Simulation summary

When Co3N (space group P6_322, No. 182) is calculated with r²SCAN, the shear modulus μ is 96 GPa and the modulus of elasticity is 248 GPa. When Sn3NiBa (space group I4mm, No. 107) is calculated with GGA-PBEsol, the shear modulus μ is 36 GPa and the modulus of elasticity is 90 GPa. We ran r2SCAN+rVV10 on ReNaO4 (space group P2_1/c, No. 14) and found that its shear modulus μ is 9 GPa and its modulus of elasticity is 23 GPa. We ran r²SCAN on Ru2Y5O12 (space group C2/m, No. 12) and found that its shear modulus μ is 74 GPa and its modulus of elasticity is 195 GPa. We ran r²SCAN on CsAsCl4 (space group P2_1, No. 4) and found that its shear modulus μ is 3 GPa and its modulus of elasticity is 8 GPa. When AlBaH5 (space group Pna2_1, No. 33) is calculated with r²SCAN, the shear modulus μ is 25 GPa and the modulus of elasticity is 63 GPa. When Nb3InO9 (space group P2_1, No. 4) is calculated with r²SCAN, the shear modulus μ is 43 GPa and the modulus of elasticity is 111 GPa. When NaSbSe2 (space group R-3m, No. 166) is calculated with r²SCAN, the shear modulus μ is 25 GPa and the modulus of elasticity is 62 GPa.